We ran r2SCAN+rVV10 on the etch step CH3F(g) → CH3 (on 1 O) + F (on 1 Ti), with the surface's Ti-O parted (CH3F breaking its C-F bond) on bare anatase TiO₂(001) (A = 1.28 nm² per surface cell) (remark: the saddle covers only a later part of the step; the surface is metastable, as it has a lower form) and found that its Bader charge of the reacting Ti atom at the transition state is 2.33 e, its Bader charge of the reacting O atom at the transition state is -0.92 e, its Bader charge of the reacting C atom at the transition state is 0.19 e and its Bader charge of the reacting F atom at the transition state is -0.64 e.